DFT results

PBEsol, fully quasi-harmonic run on Th₂ScPSe₄ (C2/c, No. 15) finished: mean linear thermal expansion at 300 K in the full quasi-harmonic approximation by PBEsol = 10.4 10⁻⁶/K
PBEsol run on Li5TaO5 (I-4) finished: mean linear thermal expansion at 300 K in the full quasi-harmonic approximation by PBEsol = 23.7 10⁻⁶/K, share of the other modes' expansion at 300 K that stiffening modes cancel, by PBEsol = 0.0 %
PBEsol run on half-Heusler PtTiGe (F-43m, No. 216) finished: mean linear thermal expansion at 300 K in the full quasi-harmonic approximation by PBEsol = 7.3 10⁻⁶/K, share of the other modes' expansion at 300 K that stiffening modes cancel, by PBEsol = 0.0 %
PBEsol, fully quasi-harmonic run on gadolinium actinium oxide GdAcO₃ (Pnma, No. 62) finished: mean linear thermal expansion at 300 K in the full quasi-harmonic approximation by PBEsol = 6.9 10⁻⁶/K
PBEsol, fully quasi-harmonic run on Sc₄Pt₇Ga₆ intermetallic (Im-3m, No. 229) finished: mean linear thermal expansion at 300 K in the full quasi-harmonic approximation by PBEsol = 10.9 10⁻⁶/K
PBEsol, fully quasi-harmonic run on SrCrO₄ (strontium chromate) (P6₂22, No. 180) finished: mean linear thermal expansion at 300 K in the full quasi-harmonic approximation by PBEsol = 9.0 10⁻⁶/K
PBEsol run on α-MgLiP finished: mean linear thermal expansion at 300 K in the full quasi-harmonic approximation by PBEsol = 15.7 10⁻⁶/K, share of the other modes' expansion at 300 K that stiffening modes cancel, by PBEsol = 0.0 %
PBEsol, fully quasi-harmonic run on LiF (Fm-3m) finished: mean linear thermal expansion at 300 K in the full quasi-harmonic approximation by PBEsol = 46.6 10⁻⁶/K; vs expt.: linear thermal expansion coefficient 37 10⁻⁶/K (273 to 373 K)
PBEsol, fully quasi-harmonic run on PbCsBr₂Cl (Pnma, No. 62) finished: mean linear thermal expansion at 300 K in the full quasi-harmonic approximation by PBEsol = 41.3 10⁻⁶/K
PBEsol run on lithium strontium nitride Li₁₁Sr₂N₅ (Cmmm, No. 65) finished: mean linear thermal expansion at 300 K in the full quasi-harmonic approximation by PBEsol = 13.4 10⁻⁶/K, share of the other modes' expansion at 300 K that stiffening modes cancel, by PBEsol = 12 %
PBEsol run on rhodium iridium oxide RhIrO₄ (P2₁/c, No. 14) finished: mean linear thermal expansion at 300 K in the full quasi-harmonic approximation by PBEsol = 3.9 10⁻⁶/K, share of the other modes' expansion at 300 K that stiffening modes cancel, by PBEsol = 4 %